First-principles data

Calculations on PtZn₁₅O₁₆ (space group Cm) with r²SCAN yield a total magnetic moment per atom of 0.0 μB/atom. Calculations on In₂CuAsTe₂ (space group I-4m2) with r²SCAN yield a total magnetic moment per atom of 0.0 μB/atom. With r2SCANh, we obtain for ordered ZnGa₀.₁₂₅Al₁.₈₇₅O₄ (space group R-3m) a total magnetic moment per atom of 0.0 μB/atom. With r2SCAN+U, we obtain for NaMnO2 (space group Pmmn) a total magnetic moment per atom of 0.0 μB/atom. Calculations on VCu₂CsSe₄ (space group Ama2) with r2SCAN+rVV10 yield a total magnetic moment per atom of 0.0 μB/atom. Calculations on Ti₆C (space group P-31m) with r²SCAN yield a total magnetic moment per atom of 0.0 μB/atom. With r²SCAN, we obtain for Ca3Pt3Ga (space group Cmcm) a total magnetic moment per atom of 0.0 μB/atom. With r2SCAN+rVV10, we obtain for ordered Sc₄.₅In₁.₅N (space group P-3m1) (remark: the magnetic order is undecided) a total magnetic moment per atom of 0.2 μB/atom. Calculations on Sn₂CuLa (space group P4/nmm) with r²SCAN yield a total magnetic moment per atom of 0.0 μB/atom. Calculations on NaAs (space group P2₁2₁2₁) with r²SCAN yield a total magnetic moment per atom of 0.0 μB/atom. Calculations on Pd₅Ca₂As₂ (space group P4/mmm) with r²SCAN yield a total magnetic moment per atom of 0.0 μB/atom. Calculations on In₇FeMg₈F₄₀ (space group C2) with r²SCAN (remark: the magnetic order is undecided) yield a total magnetic moment per atom of 0.1 μB/atom.